Calculated properties

wurtzite GaN in P63mc, Ca on Ga's site next to Cd on Ga's site, charge +1, spin 3/2, about C1 symmetry by PBEsol on HSE06 geometries (remark: a state with opposed spins is lower; the ground state is unsure) → net unpaired spin on all calcium atoms combined 0.05 electrons, net unpaired spin on all cadmium atoms combined 0.07 electrons, net unpaired spin on all gallium atoms combined 0.01 electrons, net unpaired spin on all nitrogen atoms combined 2.87 electrons